According to r²SCAN+rVV10, In4Sb3P (Pmm2) has a formation enthalpy of -0.21 eV atom⁻¹. According to r²SCAN, Mg2Si5N8 (#9) has a formation enthalpy of -1.27 eV atom⁻¹. At the r²SCAN level, BaSr3Si2O8 (P21) shows a formation enthalpy of -3.29 eV atom⁻¹. According to r²SCAN, AgPdAuO4 (#26) has a formation enthalpy of -0.28 eV atom⁻¹.